Computed values

Task: estimate the rVV10 result for C6H18N8O6Se2 (No. 2) (remark: doubtful).
Answer: harmonic mean of the directional hole effective masses 8.694 m0

Q: What does rev-vdW-DF2 give for C2H3AgClN (No. 11)?
A: The harmonic mean of the directional hole effective masses is 2.055 m0.